SrNI (space group C2/m) was studied in r2SCAN, where its site magnetic moment (max.) equals 0.07 μ_B, its magnetization equals 0.03 T, its Fermi-level spin polarization magnitude equals 45 % and its energy advantage of parallel spin alignment over the best alternative arrangement equals 19 meV per magnetic atom.

BiHg2BeF7 (bismuth mercury beryllium fluoride) (space group Pc) was studied in HSE06, where its calculated band gap E_g equals 4.07 eV.

Within PBE with spin-orbit coupling, by independent particles and with the shift to HSE06's gap, chalcopyrite InGaP2 (gap: HSE06, wavelength: 1550, thickness: 500) is found to have an independent-particle electronic dielectric constant ε_∞ with SOC of 9.40.

When WSb2O6 (tungstibite, P21212) is measured, the density is 6.9 g/cm³ (single crystal). Within r2SCAN, WSb2O6 (space group P2_1) is found to have a density ρ of 6.77 g/cm^3, a formation energy ΔE_cp relative to the most competing phases of -21 meV atom⁻¹ and an energy of cohesion of 5.18 eV atom⁻¹.